DFT results

Crystal  Symmetry  System  Functional  Remark  Result
Cu₃PSe₄  I4̄2m  -  r2SCAN  -  theoretical density 5.46 g/cm^3; energy relative to competing phases -14 meV atom⁻¹; atomisation energy per atom 3.35 eV/atom
Sc₇V₉O₂₄  P1  -  r2SCAN+U  -  incompressibility 196 GPa
BaOsSi  P4/nmm  -  r2SCAN  -  theoretical density 6.69 g/cm^3; energy relative to competing phases 1 meV atom⁻¹; atomisation energy per atom 5.39 eV/atom; density of states at the Fermi level 0.48 per eV per atom
Cu2SiTe2S  Cmc21  -  r2SCAN  -  enthalpy of formation -0.19 eV/atom
B35 FeGe(101̄0) slab  -  -  r2SCAN  -  surface energy 1.28 J m⁻²
FeSn2  I4/mcm  -  r2SCAN, for the best-conducting or the mean polarisation  above a zero of ε1 at 0.34 eV that is too damped to count  lowest plasmon energy ħω_p (highest-conductivity or averaged polarization) 15.14 eV
RuCu2Ga7  P4/mnc  -  r2SCAN, for the best-conducting or the mean polarisation  above a zero of ε1 at 1.23 eV that is too damped to count  lowest plasmon energy ħω_p (highest-conductivity or averaged polarization) 14.98 eV
MgInAlS₄  P3m1  temperature: 300  r2SCAN+rVV10  -  c-axis lattice thermal conductivity at room temperature from the Boltzmann transport equation with r2SCAN 1.41 W/m-K
TiCrAs₂(011̄2) slab  P3̄m1  -  r2SCAN  -  vacuum work function 4.52 eV
BeGa2O4  R-3  -  HSE06  -  computed smallest direct band-gap energy Eg,dir 5.00 eV
Y₁₂Pd₆Al(310) slab  Im3̄  -  r2SCAN  -  surface energy 1.22 J m⁻²
Ca2N  R-3m  -  r2SCAN  -  modulus of rigidity (G) 16 GPa; elastic modulus 42 GPa
Cd₄MnTe₅  I4̄  -  r2SCAN  -  r2SCAN BTE mean free path Λ50 at 50% thermal conductivity accumulation at room temperature 239.9 nm; four-phonon (4ph) share of scattering among the phonons responsible for heat transport at room temperature from the Peierls–Boltzmann equation in r2SCAN 25.5 %; κL/κL,bulk for a grain size of 50 nm (r2SCAN, 300 K) 28.1 %
BaSrLuBiO₆  P2₁  temperature: 300  r2SCAN  -  c-axis lattice thermal conductivity at room temperature from the Boltzmann transport equation with r2SCAN 2.60 W/m-K
Y₃RuO₆(0001) slab  R3̄  -  r2SCAN  -  surface energy 1.24 J m⁻²
AgZn2GaSe4  I-42m  -  strained cells' stresses (r2SCAN)  -  longitudinal modulus M passed to AMSET 94 GPa
Cu₂ZnSiSe₂S₂  P1  -  HSE06  -  V/N 19.9 Å3/atom
Ag₂FeGeSe₄  Pmn2₁  -  HSE06  -  computed bandgap 1.31 eV
Zr₄NbTe₄  I4/m  -  r2SCAN  -  V/N 24.9 Å3/atom
Mg3Se2S  Cc  -  r2SCAN+rVV10  -  theoretical density 2.93 g/cm^3; energy relative to competing phases 39 meV atom⁻¹; atomisation energy per atom 3.83 eV/atom
Y₁₁Ag₄In₉(310) slab  Cmmm  -  r2SCAN  -  surface energy 1.20 J m⁻²
Zr₅CuBi₃  P6₃/mcm  -  r2SCAN  -  theoretical density 9.66 g/cm^3; energy relative to competing phases -67 meV atom⁻¹; atomisation energy per atom 4.83 eV/atom; density of states at the Fermi level 0.50 per eV per atom
K₃AuSn₄(100) slab  Pmmn  -  r2SCAN+rVV10  -  surface energy 0.35 J m⁻²
Cr₅S₈  C2/m  -  r2SCAN  -  spectral width of the hyperbolic region 0.00 eV; chroma √(a*² + b*²) 1; CIELAB lightness 66; CIE a* -1; colour coordinate b* 0.0; fraction of incident solar radiation absorbed by a flat surface 65 %